Computed values

LDA predicts that platinum replacing iridium (Pt_Ir) (4-fold site) in tetragonal Mg2Ir5AlB2 (P4/mbm, No. 127) (1 in 20) (remark: doubtful: it includes the strain energy of another functional's geometry) has a substitution energy E_sub of -0.01 eV.